With DFT-PBEsol, we obtain for the band of the torsion of OH bonded to Si (mixed with the Si-O stretch of OH bonded to Hf and Si; one mode per cell) at the reacting site after the step O-Hf(OMe)3* → O-HfH(OMe)2* + H2C=O (earlier: Hf(OMe)4 monomer binds at O-H and loses OMe as MeOH) on α-cristobalite SiO2(101) with 4.9 single silanols per nm² (1.6 nm² cell) (remark: not checked against measurements; another conformer than in r2SCAN+rVV10; the product may have lower forms) an IR intensity per cell with the field normal to the surface of 1.7 km/mol. With DFT-PBEsol, we obtain for the band of the skeletal bend at CH bonded to two C and Ru (mixed with the bend of CH bonded to two C and Ru; skeletal bend at Ru bonded to five C and N; the higher in wavenumber of 2 such; 2 modes per cell) at the reacting site after the step N-H* + RuCp2 → N-Ru(C5H5)* + CpH on (0001) surface of β-Si3N4 bearing 6.0 NH2 and 6.0 NH per square nanometer (1.5 nm² cell) (remark: not checked against measurements; the product may have lower forms; rough, from few k-points) an in-plane IR intensity per cell (x + y) of 15 km/mol. Calculations on the band of the antisymmetric deformation of GeH3 bonded to Si (4 modes per cell) at the reacting site after the step Ge2H6(g) → GeH3* + GeH3* (at two top atoms that face each other across a trough (bare Si and bare Si)) on otherwise H-covered Si(110) (1.3 nm² cell) with r²SCAN+rVV10 (remark: not checked against measurements; the product may have lower forms) yield an IR intensity per cell with the field normal to the surface of 2.2 km/mol. Calculations on the band of the Hf-O stretch of OH bonded to two Hf (mixed with the bend of OH bonded to two Hf; one mode per cell) at the reacting site after the step O-H* + O-Hf(OH)3* → (O)2Hf(OH)2* + H2O (earlier: HfCl4 binds at O-H and loses Cl as HCl, then H2O replaces the grafted group's Cl with OH, releasing HCl (three times)) on hydroxylated (-111) surface of monoclinic HfO2 with 2.3 terminal OH/nm² and 2.3 bridging OH/nm² (1.3 nm² cell) with rev-vdW-DF2 (remark: not checked against measurements; the product may have lower forms) yield an IR intensity per cell with the field normal to the surface of 30 km/mol. With DFT-PBEsol, we obtain for the band of the bend of CH bonded to two C and Pt (mixed with the C-C stretch of CH bonded to two C and Pt; the 3rd highest in wavenumber of 7 such; 2 modes per cell) at the reacting site after the step Pt(MeCp)Me3 → Pt(MeCp)Me2* + Me* on Ru(0001) with a (2×2) O adlayer at quarter-monolayer coverage in hcp hollows (1.0 nm² cell) (remark: not checked against measurements; the product may have lower forms) an IR intensity per cell with the field normal to the surface of 0.7 km/mol. With rev-vdW-DF2, we obtain for the band of the antisymmetric deformation of CH3 bonded to Al (4 modes per cell) at the reacting site after the step O-H* + AlMe3 → O-AlMe2* + CH4 on amorphous InGaZnO4 surface with 6.9 OH groups per nm² (1.2 nm² cell) (remark: not checked against measurements; one small patch, and a learned potential made the glass; the product may have lower forms) an IR intensity per cell with the field normal to the surface of 2.4 km/mol. With DFT-PBEsol, we obtain for the band of the C-C stretch of CH bonded to two C and Mo (mixed with the bend of CH bonded to two C and Mo; bend of CH bonded to two C and two Mo; the 2nd highest in wavenumber of 3 such; 2 modes per cell) at the reacting site after the step aniline → NHPh* + H* (aniline dissociates at a bond to H) on bare Mo(110) (1.1 nm² cell) (remark: not checked against measurements; the product may have lower forms) an IR intensity per cell with the field normal to the surface of 0.0 km/mol. Calculations on the band of the antisymmetric Si-O stretch of O bonded to two Al and Si (mixed with the rock of CH3 bonded to Si; one mode per cell) at the reacting site after the step O-H* + O-SiMe2(NMe2)* → (O)2SiMe2* + HNMe2 (earlier: SiMe2(NMe2)2 binds at O-H and loses NMe2 as HNMe2) on hydroxylated alpha-Al2O3 (0001) carrying 15.3 × 10¹⁴ bridging OH/cm² (1.4 nm² cell) with DFT-PBEsol (remark: not checked against measurements; the product may have lower forms) yield an IR intensity per cell with the field normal to the surface of 42 km/mol.